DFT results

compound; symmetry; theory; remark; V/N [Å³ per atom]
Ba2LaRuS2O4; I4/mmm; PBEsol; not the ground state; 18.9
La2Al2SiGeO10; C2; PBEsol; -; 11.6
Ni3PdB2; #6; r²SCAN; -; 10.1
LaTlSSe; #160; HSE06; -; 31.0